DFT results

HISS+SOC run on LaYSc₂O₆(1 1 0) surface (Pmn2₁), 9.3 Å film finished: calculated energy gap = 5.1 eV
r2SCAN meta-GGA run on Au₈Sb(1 0 0) surface (I4/mmm), 8.9 Å film finished: calculated energy gap = 0.0 eV
HISS run on Y3Ag8 (C2/m) finished: calculated energy gap = 0.0 eV
HSE12s run on Sc3Pt2, (10-10) film, about 12 Å thick finished: calculated energy gap = 0.0 eV
rev-vdW-DF2 run on Ta₂ReS₅Se (Cm), two-dimensional crystal, 1 layer finished: calculated energy gap = 0.0 eV
r2SCAN meta-GGA run on WTi₂O₆, thin (101̄0)-oriented layer, about 13 Å thick (on the ordered crystal's own axes), with Mo for the outermost Ti finished: calculated energy gap = 0.0 eV
MVS run on TiS3 (P21/m) finished: calculated energy gap = 0.5 eV [experiment: band gap = 1.3 eV]
MS-PBEl run on Ru₃ZnSi₂(1 0 1) surface (P4/mmm), 11.1 Å film finished: calculated energy gap = 0.0 eV
r2SCAN meta-GGA run on HgZnSSe(1 1 0) surface (P222₁), 12.2 Å film finished: calculated energy gap = 1.4 eV
HSE06 hybrid DFT run on zinc metagermanate (ZnGeO₃) (Pnma), (1 0 0) facet, 7.6 Å film finished: calculated energy gap = 3.2 eV
HSE06 hybrid DFT run on HgZnSe2 (Pna21), (100) surface, 14.3 Å film finished: calculated energy gap = 1.5 eV
DFT (PBEsol) run on SrCrNiP2 (I-4m2), (100) surface, 15.2 Å film (remark: doubtful) finished: calculated energy gap = 0.0 eV
HSE06 hybrid DFT run on Ta3Nb4Rh (P4/mmm), (110) surface, 9.2 Å film finished: calculated energy gap = 0.0 eV
HISS+SOC run on BaNiF6 (R-3m), (11-20) surface, 11.0 Å film finished: calculated energy gap = 4.7 eV
r2SCAN meta-GGA run on HfMn₆Sn₆(101̄1) surface (P6/mmm), 8.2 Å film finished: calculated energy gap = 0.0 eV
vdW-DF3-opt1 run on HfRhAl (Pnma), (010) surface, 8.5 Å film finished: calculated energy gap = 0.0 eV
HSE06 hybrid DFT run on SnGe3C2 (P3m1), (11-20) surface, 7.2 Å film finished: calculated energy gap = 0.0 eV
r2SCAN+SOC run on Pt2CuIn (I4/mmm), (100) surface, 6.0 Å film finished: calculated energy gap = 0.0 eV
DFT-LDA run on Ag₂HgSnS₃Te(0 1 0) surface (Cm), 16.3 Å film finished: calculated energy gap = 0.6 eV
DFT (PBEsol) run on MoFe₄(1 1 0) surface (I4/m), 18.0 Å film finished: calculated energy gap = 0.0 eV
HSE12s run on In₃Al₂Sb₅ (I4̄m2) finished: calculated energy gap = 1.0 eV
DFT (PBEsol) run on delafossite copper aluminum oxide(112̄0) surface (R3̄m), 10.0 Å film finished: calculated energy gap = 1.6 eV
rSCAN run on HfZrTi₂O₈ (P2) finished: calculated energy gap = 3.6 eV
r2SCAN meta-GGA run on ZnSbTe₂Cl (C2/m) finished: calculated energy gap = 1.0 eV